DFT results

formula & case & theory & shortest O–Zr bond [angstrom] & length of the longest oxygen–zirconium bond [angstrom] & H···acceptor distance of the hydrogen bond accepted from O [angstrom] \\
\hline
hydroxylated monoclinic ZrO2 (001) facet with 7.5 μ-OH groups per nm² & surface O atom (bonded to 2 Zr; accepting an H bond from O; 0.3 Å below the surface's top heavy atom; one of 4 alike) & r2SCAN+rVV10 & 1.96 & 2.02 & 2.07 \\